Calculated properties

[optB88-vdW] rhombohedral C3Ge2Hf3Sn2 (R3m): electronic DOS in a window of about ±0.2 eV centered on the Fermi energy = 0.291 states/eV per atom
[PBE] CuBiOTe (P4/nmm): electronic DOS in a window of about ±0.2 eV centered on the Fermi energy = 0.091 states/eV per atom
[PBEsol] monoclinic PtSi4V3 (Pm): electronic DOS in a window of about ±0.2 eV centered on the Fermi energy = 0.878 states/eV per atom, spin polarization ratio near the Fermi energy = 6.83 %, largest local magnetic moment (spin contribution) = 0.438 μ_B
[r2SCAN] hexagonal Be5Sc (P6/mmm), (0001) biaxial strain, ε = -1%: electronic DOS in a window of about ±0.2 eV centered on the Fermi energy = 0.260 states/eV per atom, strain energy Es = 1.881 meV atom⁻¹, average in-plane normal stress (+ tensile, − compressive) = -2.753 GPa